Crystal, Symmetry, Case, Functional, Remark, Result
CHPO, Pmn21, -, r2SCAN meta-GGA, -, ρ 2.75 g cm⁻³; ΔE vs. competing phases 160 meV atom⁻¹; cohesive energy 4.71 eV/atom
KCu4S3, P4/mmm, -, r2SCAN+rVV10, -, smallest eigenvalue of the plasma frequency tensor 1.22 eV; α_sol (flat surface) 75 %; plasmonic quality factor −ε1/ε2 at 633 nm 0.00; reflectance R at λ = 633 nm 14 %
quartz-type boron phosphate, -, -, r2SCAN meta-GGA, with a line 84% as strong at 906 cm⁻¹, ν of the strongest IR band within 770–1250 cm⁻¹ 1066 1/cm
BaAg2Te2, Pnma, -, r2SCAN+rVV10, -, ρ 6.81 g cm⁻³; ΔE vs. competing phases -23 meV atom⁻¹; cohesive energy 3.63 eV/atom
PtCu2Bi, F-43m, "wavelength: 633, thickness: 10", GGA-PBEsol, -, smallest eigenvalue of the plasma frequency tensor 5.30 eV; reflectance R at λ = 633 nm 68 %; plasmonic quality factor −ε1/ε2 at 633 nm 0.35; CIE L* 85; a* (redness/greenness) 2; CIE 1976 colour parameter b* 4
Sn3IrPO4, R3, -, r2SCAN+rVV10, -, ΔEQ(¹¹⁹Sn) 5.44 mm/s
TlReO4, I41/a, -, HSE06 hybrid DFT, -, calculated Eg (direct) 4.12 eV
TlCrF4, P4/mmm, -, r2SCAN meta-GGA, -, largest atomic magnetic moment 2.36 μ_B; magnetization 0.00 T; min(E_non-FM) − EFM -44 meV per magnetic atom
Hf2S3, C2/m, -, r2SCAN meta-GGA, -, volume per atom 20 Å³ per atom
TlAgMgCl6, P312, -, r2SCAN meta-GGA, -, largest principal effective mass of holes 2.98 m0; splitting between the top two valence bands at the VBM 0.00 eV; smallest vertical gap to the next band up among states near the conduction band edge 3.57 eV; closest approach in energy of the top valence band to the next lower band around the VBM 0.00 eV; avg. in-plane mh* from r2SCAN 2.98 m0
BiMnS2Br, C2/m, -, r2SCAN+rVV10, -, DOS effective mass of electrons mde 0.83 m0; smallest principal value of the conduction-band effective mass tensor 0.25 m0; m*e along the heaviest axis 2.74 m0; vertical energy gap from the conduction band edge to the next band up 0.48 eV; DOS effective mass md* for holes 1.90 m0; smallest principal effective mass of holes 0.63 m0
K2Pb(CO3)2, R-3m, -, r2SCAN meta-GGA, -, total magnetic moment per atom 0.0 Bohr magnetons per atom
LiSi2P3, Imm2, -, r2SCAN meta-GGA, -, enthalpy of formation -0.4 eV/atom
ThSbAs, P4/nmm, -, "phonons alone in r2SCAN, at 300 K", -, electron MFP at 300 K from r²SCAN 13.9 nm
CdIBr, P3m1, -, HSE06 hybrid DFT, -, calculated Eg (direct) 3.20 eV
LiMg4Sb3, R-3m, -, r2SCAN meta-GGA, -, electron band mass 0.30 m0
RbBeSb, C2/m, -, HSE06 hybrid DFT, -, enthalpy of formation -0.3 eV/atom
Mg2AuAl3, P63/mmc, -, r2SCAN meta-GGA, -, ρ 5.10 g cm⁻³; cohesive energy 3.20 eV/atom; Fermi-level density of states 0.245 per eV per atom
defect chalcopyrite CdAl2Te4, -, -, "r2SCAN, of the electrons alone, at long wavelengths", -, double refraction 0.008; refractive index n 2.677
YHI, R-3m, -, r2SCAN+rVV10, -, enthalpy of formation -1.2 eV/atom
MgBeBr4, C2/m, -, rev-vdW-DF2, -, enthalpy of formation -1.3 eV/atom
Zr3Fe8Sn, P-4m2, -, r2SCAN meta-GGA, -, total magnetic moment per atom 1.3 Bohr magnetons per atom
NaGeSbO5, C2/c, -, r2SCAN meta-GGA, -, largest principal effective mass of holes 5.53 m0; splitting between the top two valence bands at the VBM 0.39 eV; smallest vertical gap to the next band up among states near the conduction band edge 2.86 eV; closest approach in energy of the top valence band to the next lower band around the VBM 0.24 eV; abs(Ec↑ − Ec↓) 0.00 eV; splitting between the spin-up and spin-down valence band maxima 0.00 eV
Sc2PBr2, P-3m1, -, r2SCAN+rVV10, -, total magnetic moment per atom 0.0 Bohr magnetons per atom